Calculated properties

La2Pd3PtAgGa3 (Cm) by PET-OMat-S (machine-learned potential) => transverse speed of sound in a polycrystal 1.202 km/s, elastic Debye temperature 149.2 K
Mn5Si3-type Zr5Si3 (#193), Ru atom occupying a Zr lattice site (8-fold site), 5% Ru by r2SCAN+SOC => density of states within about 0.4 eV of the Fermi level 0.549 states/eV per atom
(110) FrCuAs surface (#12), 11.9 Å film by r2SCAN meta-GGA => mean distance to the nearest neighbour 2.725 Å, distance between the film's outermost nuclei 10.76 Å, shortest distance between two atoms 2.232 Å
AlB3N4 (#215), Ge atom occupying a B lattice site, 1 in 12 by r2SCAN meta-GGA => substitution energy 5.42 eV
At2Br (C2) by rVV10 => volume 41.9 Å³/atom
Ba3Cu4Sb4 (#12) by DFT (PBEsol) => calculated band gap 0.00 eV
PdNi2B (#63) by r2SCAN+rVV10 => volume 10.2 Å³/atom
SrLa2ZrO6 (#146), neutral vacancy on the La sublattice (site 1 of 2), 70-atom cell by DFT (PBEsol) => net spin moment of the cell 3 μB, largest spin moment on one atom 0.487 μB
(110) Ca2PtAu surface (#123), 7.4 Å film by HSE06 hybrid DFT (remark: doubtful: it includes the strain energy of another functional's geometry) => surface energy 0.69 J/m2
(100) CaFeCoC2 surface (#119), 6.8 Å film by r2SCAN+rVV10 (remark: doubtful: it includes the strain energy of another functional's geometry) => surface energy 2.37 J/m2
BaSr3V2O8 (#38) by r2SCAN meta-GGA => energy of formation -3.05 eV/atom
Ti4Ir3 (#2) by DFT (PBEsol) => calculated band gap 0.00 eV
Ba2Sr3CaO6 (#5) by HSE06 hybrid DFT => energy of formation -2.73 eV/atom
TiMoGe4 (#12), Sc atom occupying a Ti lattice site, 1 in 6 by r2SCAN meta-GGA => density of states within about 0.4 eV of the Fermi level 0.374 states/eV per atom
La8SbP3Te4 (R-3m) by mBEEF => density of states within about 0.4 eV of the Fermi level 0.445 states/eV per atom
(0001) C40 TaGe2 surface, 6.7 Å film by r2SCAN meta-GGA => density of states within about 0.2 eV of the Fermi level 0.483 states/eV per atom
Ca4ZnAl (#123), neutral Al on the Ca site (4-fold site), 24-atom cell, from the pure elements by r2SCAN+D3(BJ) => defect formation energy -0.05 eV
Ra2TeH2 (I4/mmm) by DFT (PBEsol) => elastic constant C13 20.88 GPa, elastic constant C33 41.64 GPa, elastic constant C44 16.94 GPa, Poisson's ratio (Hill average) 0.274, longitudinal speed of sound in a polycrystal 2.788 km/s, transverse speed of sound in a polycrystal 1.555 km/s
V3Mo (#225), neutral vacancy on the vanadium sublattice (next to 4 Mo and 4 V), 32-atom cell, V-rich by PET-OMAD-S (machine-learned potential) => defect formation energy 2.84 eV
Sc4Pd2AgGa (#166), neutral Ag on the Sc site (14-fold site), 32-atom cell, from the pure elements by MACE-MPA-0 (machine-learned potential) => defect formation energy 0.72 eV
HfNb2Mo8 (C2/m), (100) surface, 7.8 Å film by HSE06 hybrid DFT => calculated band gap 0.00 eV
Cd2Zn4S2Te3Se (Cm) by Stillinger-Weber (force field) => volume 26.2 Å³/atom
Cu2ZnSiS4 (#31), Te atom occupying a Zn lattice site, 1 in 4 by PET-OMat-S (machine-learned potential) => substitution energy 3.28 eV
Sn2Pt3S2Se8 (#156) by r2SCAN+D3(BJ) => density of states within about 0.4 eV of the Fermi level 0.114 states/eV per atom
Sc3Ti5N8 (#166) by SOGGA11 => density of states within about 0.4 eV of the Fermi level 0.357 states/eV per atom
Mg2InN (#166) by r2SCAN meta-GGA => lattice constant a 3.219 Å, lattice constant c 22.66 Å
B2 NiAl (Pm-3m), W substituting for Ni, 1 in 16 by SOGGA => density of states within about 0.4 eV of the Fermi level 0.485 states/eV per atom
InGaSe2 (#25), two-dimensional (2D) nanosheet, 2 layers by HISS => calculated band gap 2.40 eV
BaMg2AgZn (#107) by optB86b-vdW (remark: doubtful: it includes the strain energy of another functional's geometry) => energy of formation -0.21 eV/atom
(001) Mn5Co6Si surface (#71), 5.9 Å film by DFT (PBEsol) => mean distance to the nearest neighbour 2.360 Å, distance between the film's outermost nuclei 4.078 Å, shortest distance between two atoms 2.289 Å
InAl4PAs4 (#160), Ge atom occupying an As lattice site (site 3 of 4), 1 in 16 by DSH => calculated gap between filled and empty levels 0.000 eV
Sn2GeSi5 (#35), neutral Si on the Ge site, 32-atom cell by r2SCAN meta-GGA => mean outward shift of the defect site's first shell of neighbours -0.035 Å, largest shift of a host atom 0.036 Å